[HISS] Ag2Au5Cu(100) surface (space group I4/mmm), 10.0 Å thick film (remark: doubtful): density of states within about 0.2 eV of the Fermi level = 0.229 states/eV per atom
[PBE0] TaCl3Br (space group Immm), neutral Cl vacancy (1-fold site), 30-atom cell (remark: doubtful): calculated widest gap near the Fermi level = 1.594 eV
[PBEsol+DMFT] CoMnRuSn(110) surface (space group F-43m), 4.3 Å thick film: largest lasting moment of a d shell in the paramagnet = 3.413 μB, largest instantaneous moment of a d shell = 3.613 μB
[DFT-r2SCAN] Pt7Ti(100) surface (space group I4/mmm), 5.8 Å thick film: surface energy = 2.26 J/m²
[r2SCAN+D3(BJ)-ATM] Sr2Mg6Zn3 (space group P-62m), (10-10) surface, 7.4 Å film: work function = 3.27 eV
[DFT-PBEsol] In3La3Rh2 (space group P-62m): bulk modulus = 75 GPa
[DFT-r2SCAN] BiCa4ITe2 (space group I4/mmm), Si_Bi center, 1 out of 4: lattice constant a = 6.389 Å, lattice constant c = 13.00 Å, mean distance from the doped site to its 6 nearest neighbours = 3.054 Å, change in volume per atom = -1.214 %
[r2SCAN+rVV10] CaMgNi2In4 (space group Amm2), (010) surface, 8.4 Å film (remark: doubtful: it includes the strain energy of another functional's geometry): surface energy = 1.23 J/m²
[DFT-r2SCAN] BrI2PZn3 (space group Pm), neutral V_I center (2-fold site), 28 atoms per supercell: calculated widest gap near the Fermi level = 1.191 eV, calculated gap between filled and empty levels = 0.669 eV
[DFT-HSE06] Rh3Ru4 (space group P63/m), neutral Rh_Ru center (next to 5 Rh and 7 Ru), in the ruthenium-rich limit, using a cell of 28 atoms (remark: doubtful: it includes the strain energy of another functional's geometry): formation energy = 0.10 eV
[r2SCAN+rVV10] Al2HfIr (space group Cmcm), Au_Ir center, 1 out of 8 (remark: doubtful: it includes the strain energy of another functional's geometry): substitution energy = 0.80 eV
[DFT-r2SCAN] TeV3 (space group Pm-3n), Ta_V center, 1 out of 24: lattice constant a = 4.902 Å, mean distance from the doped site to its 14 nearest neighbours = 2.869 Å, change in volume per atom = 1.187 %
[HLE16] BaMoO4(001) surface (space group P21/m), 14.9 Å thick film: calculated band gap = 3.93 eV [expt.: bulk BaMoO4 (scheelite, I41/a): optical gap 4.3 eV (powder, solid-state synthesis at 900 C, crystallite size 154 nm, UV-Vis absorption)]
[mBEEF] Mg8SrZn4 (space group C2/m), neutral Mg_i center, 26 atoms per supercell: density of states within about 0.4 eV of the Fermi level = 0.344 states/eV per atom
[PET-OMat-S (machine-learned potential)] Ti3V8Zr (space group P3m1), Hf_Ti center (next to 1 Ti, 12 V and 3 Zr), 1 out of 9: substitution energy = -0.17 eV
[r2SCAN+SOC] GaIrRhZn (space group F-43m): volume = 13.5 Å³ per atom
[DFT-r2SCAN] AgGaPdPt (space group P4mm): density of states within about 0.4 eV of the Fermi level = 0.249 states/eV per atom
[r2SCAN+D3(BJ)-ATM] BrI2NbO (space group C2), neutral V_I center (site 1 of 2), 30 atoms per supercell (remark: doubtful: differences from other cells or methods may come from unequal k-meshes, smearings or other settings): largest spin moment on one atom = 0.213 μB
[B1WC] CTAS (Al3Ca3O14Si2Ta): calculated widest gap near the Fermi level = 6.203 eV, calculated gap between filled and empty levels = 6.203 eV
[DFT-PBEsol] InNZr4 (space group P2/m), neutral V_N center, 24 atoms per supercell: density of states within about 0.4 eV of the Fermi level = 0.843 states/eV per atom
[rev-vdW-DF2] SnTi2Zn(100) surface (space group I4/mmm), 8.0 Å thick film: work function = 4.23 eV
[r2SCAN+rVV10+SOC] LaGaAl3 (space group I4mm): density of states within about 0.2 eV of the Fermi level = 0.494 states/eV per atom
[DFT-r2SCAN] IrCu2Al9 (space group P4/mmm), neutral Al vacancy (site 1 of 4), 48-atom cell: density of states within about 0.4 eV of the Fermi level = 0.319 states/eV per atom
[DFT-r2SCAN] KLiO(110) surface (space group Cmce), 12.8 Å thick film: ionization potential = 2.87 eV
[HISS] Cu3SbSe4 (space group P-43m): density of states within about 0.4 eV of the Fermi level = 0.127 states/eV per atom
[r2SCAN+rVV10] Cd3Zn5O8 (space group P3m1), Al substituting for Zn (site 5 of 5), 1 in 15: substitution energy = -3.57 eV
[DFT-HSE06] Ag3CsRb2Sb2 (space group R-3m): formation energy = -0.42 eV per atom
[DFT-PBEsol] GaAs (space group P42/mnm), (100) surface, 13.8 Å film: surface energy = 0.44 J/m² [expt.: GaAs (zinc-blende, F-43m): surface energy 0.86 J/m² ((110) face)]
[DFT-r2SCAN] S2SnTe2Zr, two-dimensional structure (remark: doubtful): work function = 5.61 eV
[DFT-PBEsol] Mo3Nb5(110) surface (space group P4/mmm), 11.3 Å thick film: work function = 4.55 eV
[r2SCAN+SOC] Ta3W(0001) surface (space group R-3m), 5.6 Å thick film: work function = 3.77 eV
[GAM] S3SeSnTi (space group Cm) (remark: doubtful: it includes the strain energy of another functional's geometry): formation energy = -0.43 eV per atom